Computed values

Crystal; Space group; Case; Method; Remark; Result
Cu2MnSiS4(100) slab; I-42m; 7.9 Å film; r²SCAN; -; largest local magnetic moment (spin contribution) 4.265 Bohr magnetons
In2AlPAs2(100) slab; I-4m2; 6.2 Å film; LDA; -; E_vac − E_VBM 5.24 eV
Zr3PtNi2Zn3; P31m; neutral Zn-on-Ni antisite, 27-atom cell, from the pure elements; GGA-PBEsol; -; E_f 0.48 eV
vanadium monoselenide; P63/mmc; substitutional P on the vanadium site, 1 in 18; r²SCAN; not the ground state; ΔE_sub 3.03 eV